| crystal | symmetry | system | functional | result |
|---|---|---|---|---|
| orthorhombic CaVO3 | - | - | HSE06 | calculated bandgap 0.00 eV |
| W-Sn-Pt compound W9Sn2Pt16 | Immm, no. 71 | close pair | r2SCAN | density of states N(E) averaged over approximately EF ± 0.4 eV 0.515 states/eV per atom |